Computed values

chalcopyrite AgGaS2, B-for-Ga substitution (B_Ga), 1/8 substitution | r²SCAN | substitution energy: 1.42 eV
Ta3Si2 (P4/mbm), neutral O interstitial (O_i), 30-atom host supercell | LDA | density of states within about 0.4 eV of the Fermi level: 0.528 states/eV per atom